Relaxed structures from a DFT study of a Ga vacancy near the interface of Al2SiO5 on GaN(0001)

They can include metastable forms and reference structures, such as a clean host or a free molecule. Learned potentials proposed many of the starting structures, and made any amorphous part.

A periodic cell (Al30Ga74H4N75O76Si15, charge +4, net moment 1 μB), relaxed in HSE06:
274
Lattice="11.4785 0 0 -0.4415 11.47 0 0.5053 -0.5656 23.5528" pbc="T T T"
N 3.589 0.929 0.028
N 7.223 8.629 0.046
N 0.433 1.67 0.053
N 8.052 5.572 0.083
N 10.275 7.869 0.07
N 0.995 10.167 0.061
N 9.358 10.884 0.074
N 2.678 3.983 0.219
Ga 8.441 0.738 0.475
Ga 5.377 1.505 0.496
Ga 7.578 3.747 0.526
Ga 4.571 4.555 0.505
Ga 1.341 5.389 0.528
Ga 3.626 7.57 0.501
Ga 5.84 9.855 0.545
Ga 2.202 2.12 0.617
Ga 10.659 3.033 0.594
Ga 9.849 6.032 0.576
Ga 6.689 6.859 0.601
Ga 0.565 8.373 0.648
Ga 2.814 10.57 0.602
Ga 8.92 9.096 0.705
Ga -0.364 11.38 0.691
N 8.452 0.703 2.48
N 5.36 1.467 2.526
N 7.59 3.757 2.515
N 3.603 7.599 2.539
N 5.831 9.9 2.534
N 2.258 2.202 2.601
N 10.667 3.007 2.56
Ga 2.721 4.034 2.552
N 4.524 4.529 2.552
N 1.381 5.351 2.552
N 9.809 6.062 2.559
N 6.708 6.83 2.579
N 0.552 8.366 2.598
N 8.933 9.114 2.634
N 2.75 10.687 2.618
N -0.365 11.39 2.62
Ga 8.896 2.477 3.139
Ga 5.836 3.245 3.126
Ga 8.031 5.546 3.143
Ga 4.933 6.33 3.125
Ga 6.703 0.196 3.152
Ga 3.609 1.002 3.22
Ga 0.487 1.72 3.166
Ga 11.11 4.784 3.153
Ga 1.877 7.102 3.193
Ga 10.26 7.837 3.203
Ga 7.143 8.614 3.177
Ga 4.072 9.377 3.172
Ga 0.989 10.147 3.223
Ga 9.331 10.907 3.199
N 6.709 0.182 5.13
N 0.29 1.625 5.095
N 8.917 2.458 5.117
N 5.851 3.226 5.109
N 11.12 4.756 5.127
N 8.026 5.531 5.123
N 4.925 6.308 5.112
N 7.143 8.609 5.145
N 1.872 7.081 5.161
N 10.267 7.833 5.168
N 4.05 9.39 5.158
N 0.994 10.143 5.19
N 9.351 10.88 5.161
N 3.532 1.083 5.382
Ga 11.55 -0.139 5.835
Ga 8.49 0.68 5.789
Ga 5.501 1.472 5.831
Ga 10.649 3.003 5.789
Ga 7.648 3.743 5.756
Ga 9.762 6.065 5.763
Ga 6.729 6.84 5.758
Ga 3.641 7.594 5.808
Ga 0.528 8.385 5.827
Ga 8.91 9.095 5.785
Ga 5.823 9.867 5.798
Ga 4.836 4.6 5.858
Ga 1.163 5.516 5.876
Ga 2.724 10.595 5.897
N 2.955 2.165 6.035
N 2.765 2.139 7.283
N 8.528 0.667 7.739
N 5.459 1.433 7.741
N 10.694 2.966 7.726
N 7.603 3.724 7.704
N 4.54 4.5 7.708
N 1.433 5.236 7.705
N 9.842 6.009 7.699
N 6.708 6.776 7.703
N 3.652 7.527 7.74
N 8.932 9.058 7.737
N 5.834 9.843 7.747
N 11.579 -0.145 7.789
N 0.573 8.33 7.773
N 2.754 10.535 7.824
Ga 2.789 4.025 8.316
Ga 8.057 5.523 8.321
Ga 6.77 0.144 8.375
Ga 3.773 0.774 8.419
Ga 8.888 2.458 8.4
Ga 5.857 3.216 8.41
Ga 11.13 4.737 8.399
Ga 4.968 6.289 8.437
Ga 1.905 7.061 8.419
Ga 10.275 7.795 8.373
Ga 7.159 8.552 8.376
Ga 9.321 10.801 8.449
Ga 0.198 1.574 8.504
Ga 4.102 9.27 8.464
Ga 0.997 10.092 8.528
N 8.079 5.521 10.229
N 6.72 0.197 10.276
N 3.647 0.885 10.337
N 0.494 1.661 10.35
N 8.952 2.464 10.339
N 5.821 3.241 10.32
N 2.736 3.948 10.257
N 11.168 4.725 10.308
N 1.896 7.011 10.321
N 10.309 7.783 10.294
N 7.143 8.537 10.301
N 4.94 6.224 10.363
N 4.079 9.258 10.396
N 9.314 10.831 10.406
N 0.978 10.137 10.503
Ga 2.296 2.166 10.866
Ga 7.605 3.78 10.89
Ga 9.829 6.021 10.877
Ga 6.727 6.748 10.914
Ga 5.852 9.849 10.931
Ga 8.44 0.682 11.001
Ga 5.42 1.435 10.962
Ga 10.683 2.999 11.033
Ga 1.43 5.26 10.976
Ga 0.575 8.278 10.971
Ga 8.907 8.984 11.018
Ga 11.483 -0.122 11.105
Ga 4.499 4.474 11.055
Ga 3.637 7.487 11.139
Ga 2.818 10.547 11.138
H 9.04 8.634 12.496
O 6.051 10.363 12.61
O 2.234 2.06 12.702
O 7.582 3.807 12.718
O 9.797 5.644 12.693
O 6.861 6.378 12.68
O 8.366 1.072 12.843
O 5.462 1.807 12.795
O 0.962 8.151 12.752
O 11.096 0.365 12.903
O 11.116 3.137 12.88
O 4.125 4.134 12.893
O 1.173 5.413 12.852
O 3.553 7.013 12.886
O 3.32 10.417 12.878
Al 7.123 2.239 13.439
Al 0.632 1.762 13.533
Al 11.122 4.809 13.535
Al 8.209 5.411 13.539
Al 3.862 2.215 13.603
Al 2.148 6.608 13.81
Al 9.51 0.164 13.917
O 8.163 10.068 14.02
Si 6.475 10.063 14.103
Si 0.558 8.793 14.186
Al 6.359 7.019 14.289
Si 4.271 4.74 14.44
O 1.343 10.174 14.427
Si 2.874 10.771 14.379
O 10.497 8.847 14.457
O 3.439 0.872 14.614
O 8.13 7.003 14.623
O 5.949 8.631 14.587
O 5.563 5.564 14.81
O 8.868 4.448 14.858
Al 8.847 8.601 14.871
O 7.147 2.416 15.099
O 4.096 3.226 15.117
O 2.949 5.479 15.1
O 1.174 7.523 15.072
O 6.505 -0.292 15.159
O 0.812 1.754 15.193
O 11.233 5.261 15.289
O 9.752 0.771 15.47
O 3.572 10.282 15.831
Si 9.809 4.774 16.063
Al 0.114 6.78 16.442
O 8.614 9.2 16.433
Al 5.637 -0.38 16.645
Al 1.108 0.902 16.605
Si 6.717 2.447 16.595
O 5.355 1.525 16.84
Al 3.705 2.401 16.759
O 0.794 10.643 16.885
Al 9.514 1.312 17.038
O 10.129 3.437 16.958
O 1.742 3.532 17.048
Al 2.762 5.039 16.981
O 9.708 6.151 16.951
O 2.74 1.016 17.303
O 6.642 3.89 17.254
O 1.471 6.204 17.426
O 11.183 8.201 17.365
Al 2.676 10.665 17.379
O 7.811 1.619 17.553
O 4.031 3.904 17.722
O 3.904 6.634 17.699
O 6.71 6.805 17.748
Al 11.71 3.275 17.81
Si 8.151 9.696 17.841
O 6.545 10.137 17.767
O 11.311 1.412 17.914
Si 0.42 9.463 17.954
O 9.391 -0.286 18.222
Al 8.437 6.764 18.22
O 2.045 9.083 18.175
O 4.23 10.818 18.199
Al 2.424 7.355 18.43
Si 5.32 6.924 18.529
Al 5.566 4.105 18.593
O 8.445 8.459 18.852
Al 5.447 10.081 19.214
O 11.28 10.207 19.213
Al 10.767 0.142 19.255
O 11.335 4.09 19.326
O 8.836 5.343 19.269
O 4.966 8.319 19.316
Al 7.518 1.737 19.39
O 9.133 2.569 19.517
O 5.384 5.603 19.56
O 6.165 2.825 19.67
Si 9.724 4.117 19.708
O 7.091 0.086 19.962
O 2.076 6.969 20.032
O 10.681 0.917 20.898
O 5.336 10.053 21.091
O 1.77 -0.345 21.331
O 1.421 2.587 21.342
O 10.051 3.858 21.344
O 9.385 7.32 21.322
O 7.623 1.958 21.367
O 2.317 4.753 21.374
O 6.345 7.513 21.362
O 2.915 9.029 21.39
O 8.029 9.885 21.375
Al 9.407 2.157 21.507
O 4.589 2.668 21.496
Si 6.228 2.945 21.493
Al 0.426 4.256 21.464
O 6.679 4.487 21.533
Al 5.661 5.892 21.463
O 0.305 6.069 21.479
Si 2.4 6.394 21.483
O 4.042 6.691 21.526
Al 4.609 8.447 21.488
O 0.221 8.688 21.484
Si 6.74 10.827 21.477
Al 0.818 1.004 21.734
Al 7.923 8.163 21.677
Al 3.025 3.236 21.845
Si 1.522 9.613 21.822
Si 10.872 7.347 21.857
H 4.058 0.335 22.561
H 8.521 5.011 22.616
H 9.859 10.24 22.609
N 7.16 -0.327 23.272
N 9.449 1.94 23.42
N 6.322 2.692 23.444
N 2.302 6.577 23.373
N 11.656 4.195 23.477
N 5.466 5.753 23.539
N 4.618 8.768 23.511

A periodic cell (Al30Ga74H4N75O76Si15, charge +3), relaxed in HSE06:
274
Lattice="11.4785 0 0 -0.4415 11.47 0 0.5053 -0.5656 23.5528" pbc="T T T"
N 3.621 0.915 0.001
N 7.258 8.623 0.05
N 0.471 1.665 0.064
N 8.084 5.564 0.085
N 10.297 7.863 0.08
N 1.001 10.166 0.066
N 9.407 10.887 0.108
N 2.711 3.975 0.22
Ga 8.474 0.731 0.487
Ga 5.414 1.493 0.479
Ga 7.61 3.738 0.533
Ga 4.602 4.544 0.506
Ga 3.656 7.559 0.509
Ga 5.867 9.85 0.549
Ga 2.248 2.104 0.636
Ga 10.708 3.011 0.646
Ga 1.381 5.376 0.561
Ga 9.874 6.029 0.6
Ga 6.719 6.852 0.608
Ga 2.84 10.55 0.582
Ga 0.59 8.37 0.661
Ga 8.95 9.099 0.723
Ga -0.319 11.4 0.756
N 8.495 0.695 2.485
N 5.426 1.449 2.456
N 7.629 3.745 2.517
N 4.569 4.516 2.539
N 3.627 7.568 2.529
N 5.861 9.89 2.527
N 2.773 10.619 2.539
N 2.334 2.176 2.594
N 10.735 2.981 2.632
Ga 2.771 4.005 2.579
N 1.419 5.325 2.576
N 9.832 6.058 2.574
N 6.738 6.827 2.583
N 0.571 8.356 2.606
N 0.136 -0.027 2.705
N 8.969 9.129 2.651
Ga 8.934 2.463 3.149
Ga 5.864 3.208 3.117
Ga 4.962 6.314 3.128
Ga 6.735 0.191 3.163
Ga 3.696 0.909 3.234
Ga 11.135 4.783 3.181
Ga 8.05 5.534 3.156
Ga 1.9 7.09 3.201
Ga 10.282 7.837 3.222
Ga 7.172 8.617 3.185
Ga 4.095 9.353 3.165
Ga 1.034 10.14 3.235
Ga 9.378 10.925 3.232
Ga 0.616 1.758 3.296
N 6.762 0.177 5.135
N 3.715 0.854 5.106
N 8.94 2.448 5.121
N 5.856 3.197 5.096
N 11.095 4.771 5.146
N 8.021 5.517 5.131
N 4.932 6.28 5.11
N 7.171 8.608 5.149
N 4.078 9.308 5.139
N 1.868 7.063 5.165
N 10.271 7.841 5.181
N 1.005 10.142 5.194
N 9.42 10.926 5.189
N 0.679 1.808 5.411
Ga 5.355 1.408 5.743
Ga 8.493 0.674 5.8
Ga 10.597 3.041 5.836
Ga 7.627 3.715 5.756
Ga 4.843 4.568 5.838
Ga 9.745 6.081 5.772
Ga 6.726 6.838 5.752
Ga 3.643 7.567 5.798
Ga 0.54 8.395 5.831
Ga 8.931 9.126 5.792
Ga 5.823 9.872 5.767
Ga 2.79 10.656 5.777
Ga 0.133 -0.114 5.896
Ga 1.154 5.503 5.89
N 1.684 2.521 6.062
N 1.834 2.4 7.308
N 8.488 0.674 7.749
N 5.368 1.444 7.717
N 7.543 3.721 7.707
N 4.457 4.469 7.679
N 1.369 5.297 7.735
N 9.792 6.033 7.709
N 6.662 6.772 7.699
N 3.614 7.525 7.737
N 8.896 9.071 7.743
N 5.799 9.85 7.732
N 11.522 -0.156 7.83
N 10.592 2.992 7.753
N 0.542 8.351 7.779
N 2.717 10.573 7.776
Ga 6.736 0.156 8.345
Ga 2.696 4.037 8.304
Ga 8.012 5.52 8.314
Ga 0.32 1.632 8.401
Ga 8.849 2.46 8.411
Ga 5.796 3.208 8.391
Ga 11.072 4.755 8.402
Ga 4.918 6.273 8.417
Ga 1.862 7.082 8.421
Ga 10.242 7.816 8.374
Ga 7.124 8.556 8.359
Ga 4.068 9.267 8.43
Ga 3.86 0.663 8.506
Ga 0.968 10.112 8.515
Ga 9.297 10.821 8.458
N 8.044 5.524 10.226
N 6.679 0.205 10.259
N 0.468 1.672 10.315
N 5.781 3.244 10.31
N 2.697 3.954 10.253
N 11.129 4.734 10.314
N 4.905 6.22 10.348
N 1.864 7.024 10.325
N 10.277 7.793 10.3
N 7.104 8.54 10.289
N 3.62 0.883 10.371
N 8.908 2.468 10.351
N 4.042 9.266 10.375
N 9.273 10.831 10.421
N 0.951 10.146 10.503
Ga 2.248 2.174 10.861
Ga 7.568 3.784 10.885
Ga 9.792 6.028 10.874
Ga 6.69 6.752 10.898
Ga 5.818 9.855 10.91
Ga 8.403 0.686 10.996
Ga 5.402 1.448 10.975
Ga 10.659 2.988 11.002
Ga 4.456 4.474 11.039
Ga 1.394 5.269 10.963
Ga 0.543 8.29 10.97
Ga 8.867 8.988 11.018
Ga 11.451 -0.092 11.068
Ga 3.608 7.489 11.123
Ga 2.778 10.531 11.154
H 8.96 8.589 12.489
O 6.028 10.367 12.593
O 2.212 2.062 12.702
O 7.544 3.818 12.718
O 9.772 5.652 12.695
O 6.836 6.391 12.668
O 8.333 1.077 12.843
O 5.44 1.812 12.805
O 1.156 5.419 12.845
O 0.952 8.154 12.752
O 11.07 0.372 12.889
O 11.094 3.139 12.868
O 4.1 4.135 12.886
O 3.538 7.023 12.877
O 3.307 10.399 12.886
Al 7.102 2.25 13.443
Al 0.604 1.763 13.522
Al 11.106 4.81 13.512
Al 8.181 5.419 13.531
Al 3.835 2.219 13.603
Al 2.129 6.618 13.796
Al 9.489 0.17 13.903
O 8.137 10.076 14.006
Si 6.45 10.07 14.087
Si 0.538 8.793 14.184
Al 6.333 7.028 14.274
Si 4.254 4.742 14.428
O 10.475 8.855 14.439
O 1.326 10.173 14.43
Si 2.859 10.767 14.383
O 3.422 0.868 14.609
O 8.103 7.012 14.619
O 5.923 8.639 14.575
O 5.547 5.567 14.799
O 8.827 4.456 14.857
Al 8.825 8.609 14.854
O 7.128 2.411 15.104
O 4.076 3.232 15.116
O 2.939 5.492 15.092
O 1.147 7.519 15.071
O 6.479 -0.291 15.15
O 0.794 1.733 15.185
O 11.22 5.24 15.273
O 9.732 0.766 15.462
O 3.557 10.277 15.834
Si 9.794 4.756 16.044
Al 0.105 6.759 16.445
O 8.615 9.218 16.417
Al 5.625 -0.371 16.645
Al 1.094 0.857 16.582
Si 6.696 2.443 16.599
O 5.328 1.527 16.841
Al 3.656 2.413 16.765
O 10.127 3.396 16.904
O 9.71 6.127 16.945
O 0.788 10.607 16.88
Al 9.509 1.338 17.023
O 1.778 3.512 17.001
Al 2.78 5.045 16.973
O 2.72 0.995 17.298
O 6.629 3.889 17.253
O 1.475 6.19 17.422
O 11.178 8.175 17.381
Al 2.671 10.649 17.386
O 7.8 1.616 17.549
Al 0.248 3.253 17.746
O 4.028 3.902 17.739
O 3.906 6.622 17.696
O 6.718 6.789 17.751
Si 8.157 9.699 17.831
O 6.549 10.138 17.764
O 11.32 1.398 17.889
Si 0.414 9.441 17.963
O 9.392 -0.284 18.219
Al 8.445 6.747 18.224
O 2.042 9.066 18.186
O 4.228 10.808 18.202
Al 2.426 7.338 18.439
Si 5.326 6.91 18.53
Al 5.568 4.091 18.605
O 8.458 8.451 18.828
Al 10.771 0.146 19.247
O 11.351 4.09 19.233
Al 5.454 10.069 19.21
O 11.275 10.203 19.211
O 8.86 5.327 19.267
O 4.972 8.309 19.303
Al 7.549 1.737 19.397
O 9.172 2.558 19.486
O 5.387 5.594 19.562
O 6.193 2.819 19.672
Si 9.771 4.103 19.679
O 7.117 0.088 19.971
O 2.089 6.95 20.041
O 10.708 0.911 20.899
O 5.361 10.039 21.079
O 1.782 -0.356 21.324
O 10.119 3.839 21.315
O 9.407 7.3 21.322
O 7.676 1.979 21.357
O 1.444 2.583 21.361
O 2.336 4.746 21.394
O 6.371 7.506 21.355
O 2.926 9.017 21.404
O 8.06 9.862 21.357
Al 9.452 2.153 21.519
O 4.622 2.692 21.488
Si 6.268 2.954 21.501
Al 0.461 4.247 21.539
O 6.722 4.496 21.517
Al 5.686 5.887 21.472
O 0.323 6.053 21.498
Si 2.424 6.387 21.497
O 4.063 6.684 21.525
Al 4.628 8.441 21.505
O 0.236 8.673 21.481
Si 6.773 10.805 21.47
Al 0.842 0.995 21.748
Al 7.949 8.147 21.687
Si 1.529 9.606 21.833
Al 3.054 3.231 21.861
Si 10.89 7.334 21.87
H 4.08 0.33 22.534
H 8.55 5.009 22.618
H 9.945 10.242 22.644
N 7.202 -0.337 23.252
N 9.496 1.938 23.437
N 6.358 2.69 23.422
N 2.326 6.568 23.384
N 11.685 4.182 23.52
N 5.498 5.744 23.531
N 4.654 8.751 23.492

A periodic cell (Al30Ga74H4N75O76Si15, charge +3), relaxed in HSE06:
274
Lattice="11.4785 0 0 -0.4415 11.47 0 0.5053 -0.5656 23.5528" pbc="T T T"
N 3.601 0.927 0.024
N 0.454 1.668 0.059
N 8.067 5.567 0.093
N 10.282 7.864 0.082
N 7.24 8.635 0.057
N 0.996 10.172 0.079
N 9.384 10.894 0.112
N 2.7 3.99 0.216
Ga 8.452 0.739 0.5
Ga 5.384 1.504 0.512
Ga 7.598 3.74 0.546
Ga 4.594 4.56 0.51
Ga 1.362 5.39 0.545
Ga 3.641 7.573 0.511
Ga 2.222 2.127 0.621
Ga 10.694 3.015 0.644
Ga 9.863 6.027 0.598
Ga 6.708 6.862 0.613
Ga 5.852 9.86 0.559
Ga 2.823 10.569 0.611
Ga 0.574 8.372 0.658
Ga 8.936 9.102 0.726
Ga -0.34 11.402 0.75
N 8.459 0.704 2.501
N 5.354 1.465 2.534
N 7.619 3.742 2.532
N 4.556 4.54 2.549
N 3.616 7.599 2.538
N 5.843 9.907 2.541
N 2.297 2.218 2.581
N 10.734 2.973 2.631
Ga 2.755 4.043 2.564
N 1.405 5.349 2.556
N 9.826 6.049 2.572
N 6.733 6.837 2.586
N 0.557 8.356 2.598
N 2.751 10.675 2.608
N 0.11 -0.039 2.691
N 8.955 9.126 2.651
Ga 5.852 3.238 3.139
Ga 4.954 6.341 3.135
Ga 6.699 0.208 3.181
Ga 3.592 0.986 3.248
Ga 8.938 2.467 3.172
Ga 11.137 4.778 3.179
Ga 8.044 5.538 3.162
Ga 1.891 7.101 3.202
Ga 10.267 7.83 3.222
Ga 7.159 8.627 3.193
Ga 4.079 9.38 3.179
Ga 0.997 10.128 3.243
Ga 9.35 10.924 3.233
Ga 0.601 1.732 3.301
N 9.021 2.441 5.138
N 5.848 3.224 5.11
N 11.151 4.739 5.136
N 8.028 5.513 5.131
N 4.941 6.331 5.111
N 6.641 0.232 5.151
N 1.883 7.068 5.16
N 10.254 7.813 5.176
N 7.151 8.634 5.153
N 4.04 9.401 5.153
N 0.966 10.084 5.187
N 9.379 10.924 5.184
N 3.322 1.073 5.339
N 0.869 1.673 5.356
Ga 8.461 0.691 5.808
Ga 5.298 1.499 5.82
Ga 10.792 2.958 5.823
Ga 7.682 3.705 5.768
Ga 9.768 6.039 5.776
Ga 6.745 6.853 5.765
Ga 3.642 7.607 5.814
Ga 0.517 8.352 5.841
Ga 8.926 9.117 5.801
Ga 5.808 9.892 5.802
Ga 11.603 -0.131 5.873
N 2.259 2.04 5.88
Ga 4.866 4.625 5.86
Ga 1.192 5.502 5.888
Ga 2.681 10.608 5.869
N 2.267 2.071 7.432
N 8.478 0.661 7.744
N 5.356 1.44 7.731
N 10.698 2.94 7.735
N 7.595 3.7 7.705
N 4.496 4.477 7.686
N 1.426 5.233 7.714
N 9.825 5.999 7.705
N 6.688 6.766 7.703
N 3.636 7.533 7.739
N 8.915 9.059 7.744
N 5.809 9.845 7.743
N 11.543 -0.167 7.806
N 0.556 8.304 7.778
N 2.72 10.547 7.802
Ga 0.495 1.622 8.344
Ga 2.733 3.915 8.263
Ga 8.038 5.505 8.316
Ga 6.703 0.166 8.356
Ga 3.626 0.85 8.36
Ga 8.926 2.436 8.389
Ga 5.832 3.202 8.388
Ga 11.118 4.716 8.386
Ga 4.933 6.275 8.427
Ga 1.895 7.042 8.421
Ga 10.254 7.789 8.378
Ga 7.139 8.557 8.371
Ga 9.317 10.827 8.444
Ga 4.068 9.295 8.451
Ga 0.967 10.081 8.512
N 2.724 3.938 10.238
N 8.064 5.514 10.224
N 6.691 0.199 10.264
N 3.614 0.888 10.314
N 0.506 1.657 10.291
N 8.942 2.459 10.331
N 5.808 3.238 10.302
N 11.156 4.721 10.298
N 1.885 7.009 10.322
N 10.293 7.776 10.3
N 7.123 8.534 10.296
N 4.924 6.22 10.353
N 4.057 9.262 10.386
N 9.289 10.827 10.405
N 0.959 10.127 10.493
Ga 5.383 1.434 10.932
Ga 2.274 2.163 10.866
Ga 7.596 3.766 10.873
Ga 1.427 5.247 10.946
Ga 9.817 6.008 10.869
Ga 6.711 6.743 10.9
Ga 5.831 9.853 10.914
Ga 11.47 -0.094 11.045
Ga 8.418 0.683 10.978
Ga 10.698 2.966 10.973
Ga 4.475 4.463 11.023
Ga 0.563 8.277 10.967
Ga 8.89 8.986 11.012
Ga 3.626 7.489 11.127
Ga 2.796 10.56 11.111
H 9.002 8.61 12.488
O 6.027 10.338 12.605
O 2.227 2.058 12.71
O 7.563 3.803 12.707
O 9.787 5.633 12.692
O 6.852 6.38 12.671
O 8.338 1.065 12.829
O 5.439 1.803 12.777
O 1.177 5.412 12.833
O 0.962 8.143 12.755
O 11.081 0.366 12.875
O 11.113 3.129 12.851
O 4.117 4.138 12.88
O 3.552 7.031 12.884
O 3.297 10.455 12.863
Al 7.099 2.235 13.421
Al 0.616 1.754 13.512
Al 11.131 4.798 13.496
Al 8.194 5.403 13.525
Al 3.85 2.216 13.593
Al 2.135 6.62 13.786
Al 9.5 0.168 13.886
O 8.151 10.071 14.008
Si 6.466 10.059 14.094
Si 0.552 8.792 14.184
Al 6.354 7.021 14.276
Si 4.263 4.745 14.42
O 1.341 10.17 14.431
Si 2.867 10.783 14.371
O 10.492 8.855 14.454
O 3.437 0.882 14.633
O 8.126 7.006 14.613
O 5.949 8.63 14.601
O 5.553 5.571 14.803
O 8.802 4.451 14.876
Al 8.838 8.605 14.852
O 7.118 2.402 15.086
O 4.091 3.233 15.109
O 2.941 5.484 15.087
O 1.157 7.515 15.071
O 6.495 -0.297 15.153
O 0.792 1.725 15.178
O 11.211 5.239 15.261
O 9.73 0.766 15.45
O 3.566 10.281 15.825
Si 9.791 4.76 16.041
Al 0.104 6.763 16.435
O 8.617 9.199 16.423
Al 5.627 -0.384 16.637
Al 1.102 0.875 16.585
Si 6.704 2.44 16.585
Al 3.685 2.392 16.738
O 5.343 1.517 16.841
O 10.12 3.408 16.921
O 9.716 6.131 16.947
O 0.789 10.62 16.883
Al 9.511 1.329 17.011
O 1.747 3.515 17.006
Al 2.762 5.028 16.956
O 6.627 3.882 17.249
O 2.729 1.001 17.3
O 1.471 6.186 17.416
O 11.184 8.178 17.381
Al 2.673 10.651 17.374
O 7.808 1.621 17.544
O 4.019 3.892 17.723
O 3.907 6.63 17.702
Al 11.711 3.261 17.766
O 6.717 6.794 17.759
Si 8.156 9.694 17.831
O 6.549 10.134 17.767
O 11.312 1.402 17.894
Si 0.417 9.447 17.959
O 9.391 -0.287 18.215
Al 8.447 6.755 18.219
O 2.044 9.068 18.179
O 4.229 10.803 18.196
Al 2.419 7.336 18.428
Si 5.323 6.916 18.534
Al 5.557 4.092 18.593
O 8.457 8.455 18.84
Al 10.768 0.145 19.243
Al 5.453 10.075 19.212
O 11.278 10.204 19.213
O 11.341 4.082 19.272
O 8.853 5.336 19.273
O 4.977 8.313 19.321
Al 7.533 1.738 19.386
O 9.148 2.564 19.51
O 5.384 5.593 19.564
O 6.182 2.826 19.675
Si 9.75 4.108 19.694
O 7.098 0.092 19.968
O 2.079 6.959 20.036
O 10.696 0.914 20.897
O 5.343 10.054 21.091
O 1.778 -0.351 21.335
O 10.089 3.846 21.332
O 9.392 7.321 21.328
O 7.649 1.964 21.373
O 1.436 2.587 21.357
O 2.325 4.755 21.386
O 6.359 7.515 21.368
O 2.916 9.016 21.411
O 8.038 9.887 21.379
Al 9.431 2.154 21.519
O 4.608 2.674 21.497
Si 6.25 2.947 21.5
Al 0.443 4.251 21.513
O 6.699 4.49 21.537
Al 5.677 5.892 21.47
O 0.304 6.059 21.492
Si 2.416 6.397 21.49
O 4.056 6.691 21.526
Al 4.619 8.449 21.5
O 0.228 8.681 21.497
Si 6.749 10.829 21.482
Al 0.83 1 21.743
Al 7.934 8.166 21.692
Si 1.524 9.611 21.842
Al 3.044 3.24 21.852
Si 10.877 7.34 21.871
H 4.075 0.332 22.558
H 8.534 5.005 22.627
H 9.91 10.255 22.647
N 7.173 -0.323 23.278
N 9.479 1.94 23.442
N 6.342 2.69 23.449
N 2.314 6.579 23.377
N 11.672 4.184 23.509
N 5.485 5.759 23.539
N 4.633 8.771 23.512
